Simulation summary

Crystal & System & Theory & Remark & d$_{min}$(O_ads-La_surf) [Å] & Shortest H-bond length, O-H···O, measured from the adsorbate's H to the acceptor O [Å] & Largest O-H bond length change upon adsorption [Å] \\
\hline
iPrOH adsorbed on hydroxylated hexagonal La2O3(0001), with 10.0 OH per nm² & coverage 0.83 per nm², intact & r2SCAN+rVV10 & one of several forms of this termination; the surface is metastable, as it has a lower form & 2.74 & 1.42 & 0.102 \\